InNb2S4 (Imm2, no. 44); r2SCAN; density: 4.58 g/cm³; energy above competing phases: 19 meV/atom; cohesive energy: 5.01 eV/atom; states at Fermi level: 0.36 per eV per atom
SiSe (Cmc21, no. 36); vdW-DF-cx; density: 3.73 g/cm³; energy above competing phases: 39 meV/atom
Mg3ZnO4 (I4/mmm, no. 139); r2SCAN; density: 4.48 g/cm³; energy above competing phases: 22 meV/atom; cohesive energy: 4.86 eV/atom
SrLa4Si3O13 (P63, no. 173); r2SCAN; density: 5.25 g/cm³; energy above competing phases: -40 meV/atom; cohesive energy: 6.82 eV/atom